DFT results

PbSn (R-3m), In-for-Pb substitution (In_Pb), 1 in 16 | PBEsol | lattice constant a: 3.403 Å | mean distance from the doped site to its 12 nearest neighbours: 3.367 Å | change in volume per atom: -0.660 %
TaNb2N3 (P-6m2), P substituting for N (next to 6 Nb), 1 in 12 | PBEsol | lattice constant a: 2.969 Å | lattice constant c: 8.700 Å | mean distance from the doped site to its 6 nearest neighbours: 2.336 Å | change in volume per atom: 3.932 %
hafnium silicate (HfSiO₄) (Cmmm) | PBE | lattice constant a: 6.371 Å | lattice constant b: 6.563 Å | lattice constant c: 2.971 Å
palladium (Pd) (Fm-3m), substitutional Ag (Ag_Pd), 1 in 27 | PBE | lattice constant a: 3.946 Å | mean distance from the doped site to its 12 nearest neighbours: 2.797 Å | change in volume per atom: 0.530 %
WCu (Cmme) | LDA | lattice constant a: 3.226 Å | lattice constant b: 4.124 Å | lattice constant c: 8.069 Å | density: 15.31 g/cm³ | mean distance to the nearest neighbour: 2.501 Å | shortest distance between two atoms: 2.423 Å
rhombohedral aluminum carbide (R-3m) | PBEsol | lattice constant a: 3.337 Å | lattice constant c: 24.98 Å | density: 2.976 g/cm³ | mean distance to the nearest neighbour: 1.965 Å | shortest distance between two atoms: 1.919 Å; vs measured: a = 3.339, c = 24.996 Å (D71), density 2.99 g/cm³ (hexagonal)
In4GaTe5 (R-3m) | PBE | lattice constant a: 4.389 Å | lattice constant c: 54.02 Å
CoNiB₂ (P2₁/m) | PBEsol | lattice constant a: 3.882 Å | lattice constant b: 2.980 Å | lattice constant c: 5.612 Å | density: 7.500 g/cm³ | mean distance to the nearest neighbour: 1.934 Å | β of the conventional cell: 108.3 °